Calculated properties

r2SCAN meta-GGA gives Sr3Ga3TaSi2O14 in P321 a maximum squared thickness-shear coupling factor of 3.3 %, a thin-film piezo coefficient e31f (max.) of 0.57 C/m² and a maximum thin-film energy harvesting figure of merit of 3.2 GPa.

r2SCAN meta-GGA gives FeB-type HfSi in Pnma an average linear thermal expansion coefficient at 300 K of 7.4 ppm/°C, an average linear thermal expansion coefficient between 300 and 1000 K of 8.1 ppm/°C, a coefficient of thermal expansion at 300 K in the full quasiharmonic approximation of 7.7 ppm/°C, an average Gruneisen parameter at 300 K of 1.61, an isochoric temperature derivative of pressure at 300 K of 3.5 MPa/K and a zero-point volume expansion of 0.42 % of volume.

r2SCAN meta-GGA gives tetragonal Ag5(BF4)F4 in I-4 a static relative permittivity of 9.7.

r²SCAN+U gives V(PO4)F in C2/c (at 600 K) a median phonon group velocity (heat-carrying modes, κ_max direction) of 3.4 km/s and a τ_median of heat carriers along the axis of largest κ of 2.7 ps.

HSE06+SOC predicts that holes in tetragonal HgBeTe2 in I-42d has a 600 K Seebeck coefficient when doped to 1e+18 carriers per cubic centimeter of 540 μV K⁻¹, a 600 K Seebeck coefficient when doped to 1e+19 carriers per cubic centimeter of 344 μV K⁻¹, a 600 K Seebeck coefficient when doped to 1e+20 carriers per cubic centimeter of 164 μV K⁻¹ and a 600 K Seebeck coefficient when doped to 1e+21 carriers per cubic centimeter of 57 μV K⁻¹.

r²SCAN+rVV10 predicts that tetragonal CaAl2Te4 in P4/nbm has a mean force-constant self-term for Ca of 32 N/m, a mean force-constant self-term for Al of 135 N/m and a mean force-constant self-term for Te of 101 N/m.

r2SCAN meta-GGA gives monoclinic NaNbS6 in Cc a largest ωLO among the polar modes of 524 cm⁻¹.

r²SCAN+U and HSE06 gives Bi2CuMnO6 in C2 (remark: signs depend on the cell's orientation) a piezoelectric stress constant (e14) of 0.89 C/m², a piezoelectric stress constant (e16) of 0.79 C/m², a piezoelectric stress constant (e21) of -1.39 C/m², a piezoelectric stress constant (e22) of -4.73 C/m², a piezoelectric stress constant (e23) of -1.76 C/m² and a piezoelectric stress constant (e25) of 1.07 C/m².